formula & space group & system & functional & result \\
\hline
Ti-Co compound TiCo & Pm-3m, No. 221 & - & DFT (PBEsol) & near-Fermi-level density of states (DOS, window half-width ≈ 0.2 eV) 1.115 states/eV per atom; average electron speed at the Fermi level 3.164 10⁵ m/s; spin polarization near E_F 13.56 %; highest spin moment of any atom 0.750 μB \\
W-Mo compound WMo3 & Pmma, No. 51 & under uniaxial strain of +2.4% in the [001] direction & TPSS & near-Fermi-level density of states (DOS, window half-width ≈ 0.2 eV) 0.569 states/eV per atom \\